Simulation summary

## tetragonal YNbSi(100) surface in I4/mmm, 5.9 Å film
HSE06 results
remark: doubtful: it includes the strain energy of another functional's geometry
surface energy γ: 1.9 J m-2

## trigonal NaGeBiTe3(11-20) surface in P3m1, 6.5 Å film
HSE06 results
surface energy γ: 0.4 J m-2

## tetragonal Zr2PtGa2(100) surface in P4/mbm, 9.7 Å film
PBEsol results
surface energy γ: 2.1 J m-2

## hexagonal YbAuSb(10-10) surface in P63mc, 12.1 Å film
r2SCAN results
surface energy γ: 0.9 J m-2

## orthorhombic Mg3Y2Co2(100) surface in Cmmm, 3.7 Å film
HSE06 results
remark: doubtful: it includes the strain energy of another functional's geometry
surface energy γ: 0.8 J m-2

## tetragonal AcOBr(101) surface in P4/nmm, 11.1 Å film
HSE12s results
remark: doubtful: it includes the strain energy of another functional's geometry
surface energy γ: 0.8 J m-2

## monoclinic Sr5Ca2(110) surface in C2/m, 10.6 Å film
r2SCAN results
surface energy γ: 0.5 J m-2

## hexagonal Ta2CN(11-20) surface in P-6m2, 4.5 Å film
MS1 results
remark: doubtful: it includes the strain energy of another functional's geometry
surface energy γ: 2.9 J m-2

## La2Rh2In in P4/mbm, (100) surface, 11.4 Å film
optB88-vdW results
remark: doubtful: it includes the strain energy of another functional's geometry
surface energy γ: 1.3 J m-2

## cubic Y6Al2C(111) surface in Fm-3m, 22.1 Å film
PET-OMat-S (machine-learned potential) results
surface energy γ: 0.9 J m-2

## RbHgSbSe3 in P21/c, (001) surface, 4.2 Å film
PBEsol results
surface energy γ: 0.2 J m-2

## hexagonal Y3NiZn2Al3(10-10) surface in P-62m, 18.0 Å film
optB86b-vdW results
remark: doubtful: it includes the strain energy of another functional's geometry
surface energy γ: 1.5 J m-2

## tetragonal BaYIn2(110) surface in P4/mmm, 13.8 Å film
PET-OMat-S (machine-learned potential) results
surface energy γ: 0.5 J m-2

## cubic BaCuAs(001) surface in P213, 6.6 Å film
HSE06 results
surface energy γ: 0.6 J m-2

## Mg2GeSe4 in I-42m, (101) surface, 15.7 Å film
r2SCAN results
surface energy γ: 0.4 J m-2

## La3Ni2N3P2 in I4/mmm, (100) surface, 7.5 Å film
vdW-DF3-opt2 results
remark: doubtful: it includes the strain energy of another functional's geometry
surface energy γ: 1.6 J m-2

## tetragonal IrNi(001) surface in I41/amd, 9.3 Å film
PBEsol results
surface energy γ: 3.3 J m-2

## orthorhombic BaMgF4(010) surface in Cmcm, 21.6 Å film
r²SCAN-L results
remark: doubtful: it includes the strain energy of another functional's geometry
surface energy γ: 0.3 J m-2

## Nb5Mo4 in I4/mmm, (100) surface, 14.4 Å film
HSE06 results
remark: doubtful: it includes the strain energy of another functional's geometry
surface energy γ: 3.6 J m-2

## monoclinic Ti5O2(001) surface in C2/c, 8.0 Å film
HSE06 results
remark: doubtful: it includes the strain energy of another functional's geometry
surface energy γ: 2.2 J m-2

## epsilon-Au3In(001) surface, 20.5 Å film
vdW-DF-cx results
remark: doubtful: it includes the strain energy of another functional's geometry
surface energy γ: 0.9 J m-2

## cubic AuBiAs(001) surface in P213, 13.1 Å film
r²SCAN+rVV10 results
surface energy γ: 0.6 J m-2

## trigonal Lu2O2Se(11-20) surface in P-3m1, 3.7 Å film
TM results
remark: doubtful: it includes the strain energy of another functional's geometry
surface energy γ: 1.2 J m-2

## triclinic HfZr3Nb(010) surface in P-1, 21.0 Å film
PBEsol results
surface energy γ: 1.7 J m-2